DFT (r2SCAN) predicts that Sc4Cu2ZnAl (R-3m) has a volume of 18.1 Å³ per atom.
r2SCAN+SOC gives the (001) facet of Ta5NbMo6 (Immm) (6.8 Å thick) (remark: doubtful: it includes the strain energy of another functional's geometry) a surface energy of 3.02 J/m².
DFT (PBEsol) gives CsKNaUCl6 (F-43m) a highest zone-centre vibration of the computed cell of 283.4 cm⁻¹ and a largest spin moment on one atom of 2.617 μB.
hybrid DFT (HSE06) predicts that the (101) facet of Sr2PdGa10 (I4/mmm) (8.6 Å thick) has a work function of 3.98 eV.
r2SCAN+SOC gives V_Sb^× (site 2 of 2) in In7P2As2Sb3 (I-4m2) (28-atom simulation cell, with respect to the elemental phases) (remark: doubtful: it includes the strain energy of another functional's geometry) a formation energy of 2.49 eV.
DFT (r2SCAN) predicts that the (010) facet of RhAsTe (Pca2_1) (12.3 Å thick) has a surface energy of 0.74 J/m².
MACE-MPA-0 (machine-learned potential) predicts that the (110) facet of Pd4AgO8 (C2/m) (15.6 Å thick) has a surface energy of 0.74 J/m².
PET-MAD-S 1.6 (machine-learned potential) gives Rb2InBiCl6 (R3) a volume of 35.0 Å³ per atom.